r2SCAN+U+rVV10 predicts that MoOF₂ (space group Immm) has a Mo 4d contribution to N(EF) in states per eV per Mo atom of 0.21, an O 2p contribution to N(EF) in states per eV per O atom of 0.17 and a F 2p contribution to N(EF) in states per eV per F atom of 0.008.